Crystal, Symmetry, Method, Single-crystal elastic constant C44 [GPa], ν (Hill average), vL (polycrystal) [km/s], Shear sound speed (polycrystalline) [km/s], Debye temperature from elastic constants [K]
PbNi2F6 (lead nickel fluoride), "P-31m, #162", SevenNet-l3i5 (machine-learned potential), 32.15, 0.346, 4.471, 2.167, 295.7